We ran harmonic transition-state theory on r²SCAN+rVV10//rev-vdW-DF2 on the reaction cyclo[CH2CH2CH2CHCH]* → cyclo[CH2CH2CHCHCH]* + H* on Al/Co-terminated CoAl(110) (remark: the same calculation in rev-vdW-DF2 missed its lab check on barriers; the slab's lower magnetic state isn't used) and found that its log10 of the forward rate constant in s⁻¹ (200 °C) is 8.9, its log10 of the forward rate constant in s⁻¹ (300 °C) is 9.6, its log10 of the forward rate constant in s⁻¹ (400 °C) is 10.2, its log10 of the backward rate constant in s⁻¹ (300 °C, per site at unit coverages) is 6.5 and its log10 of the reaction probability per collision from the gas (300 °C) is 0.0.
We ran harmonic transition-state theory on rev-vdW-DF2 on conversion of the ring species cyclo[CCCH$_{2}$CH$_{2}$CCCH$_{2}$CH]* to cyclo[CCCH$_{2}$CH$_{2}$CCCHCH]* with release of H* onto Ru(0001) (remark: this method missed its lab check on barriers) and found that its log10 of the forward rate constant in s⁻¹ (200 °C) is 7.5, its log10 of the forward rate constant in s⁻¹ (300 °C) is 8.6, its log10 of the forward rate constant in s⁻¹ (400 °C) is 9.3 and its log10 of the backward rate constant in s⁻¹ (300 °C, per site at unit coverages) is 4.9.